With r2SCAN+rVV10, we obtain for NaBO2 (sodium metaborate) (P2_1/c, no. 14) a modulus of elasticity in shear of 43 GPa and a Young's modulus of 106 GPa.

Calculations on LiBaBi (P-6m2, no. 187) with r2SCAN+rVV10 yield an E_form of -0.98 eV atom⁻¹.

With HSEsol, we obtain for LiTaO2 (P63/mmc) a calculated smallest direct gap of 2.73 eV, a calculated band-gap energy (incl. SOC) of 2.49 eV, a mass per unit volume of 9.86 g/cm3 and a ΔE vs. competing phases of -66 meV/atom.

With r2SCAN+U, we obtain for CsNi3F12 (P-1, no. 2) a magnetization M of 0.06 μB/atom.